DFT (r2SCAN) gives La3NiSi2 (space group No. 62) a number of 3p electrons per silicon atom in filled states of 3.0 and an occupied Si 3p band centre relative to EF of -1.87 eV.
DFT (r2SCAN) predicts that YMg2Ga4 (space group No. 15) has a number of 4d electrons per yttrium atom in filled states of 2.0, an occupied Y 4d band centre relative to EF of -2.35 eV, a number of 4s electrons per gallium atom in filled states of 1.2, an occupied Ga 4s band centre relative to EF of -6.52 eV, a number of 4p electrons per gallium atom in filled states of 2.6 and an occupied Ga 4p band centre relative to EF of -2.95 eV.
DFT (r2SCAN) predicts that YIn2Sn2 (space group No. 63) has a number of 4d electrons per yttrium atom in filled states of 2.3, an occupied Y 4d band centre relative to EF of -2.32 eV, a number of 5s electrons per indium atom in filled states of 1.2, an occupied In 5s band centre relative to EF of -4.89 eV, a number of 5p electrons per indium atom in filled states of 1.8 and an occupied In 5p band centre relative to EF of -3.50 eV.
DFT (r2SCAN) gives BaLaAl2Ge2 (space group P-3m1) a number of 5p electrons per barium atom in filled states of 6.0, an occupied Ba 5p band centre relative to EF of -13.73 eV, a number of 5d electrons per lanthanum atom in filled states of 2.2, an occupied La 5d band centre relative to EF of -2.00 eV, a number of 4f electrons per lanthanum atom in filled states of 0.1 and an occupied La 4f band centre relative to EF of -1.80 eV.